Computed values

HSE06 on r2SCAN geometries predicts that an O atom (bonded to 1 Ga and 2 Zn; 3.26 Å from the defect) at an O vacancy holding one H (charge +1; as H on metal; the missing O was bonded to 2 Ga and 2 Zn; nearest metals Zn at 1.7 Å, Ga at 1.7 Å, Ga at 2.3 Å, Zn at 2.6 Å and Zn at 3.6 Å) in amorphous InGaZnO4 (remark: such values missed their lab check; a learned potential made the glass) has a ¹⁷O quadrupole coupling constant (C_Q) of 5.62 MHz.